Computed values

- Mg2NF(001) covered by CaSe(100): r²SCAN+rVV10 work of separation W_sep 1.16 J/m², shortest nearest-neighbour distance across the interface 2.50 angstrom, interfacial dipole energy 0.515 eV
- In0.5Ga0.5As0.9375Sb0.0625/Al0.75Ga0.25As0.3125Sb0.6875 on InP(001): HSE06+SOC CBO (second layer − the first layer) 0.949 eV, VBO (first layer − the second layer) -0.219 eV, theoretical bandgap of the first layer 0.562 eV, theoretical bandgap of the second layer 1.29 eV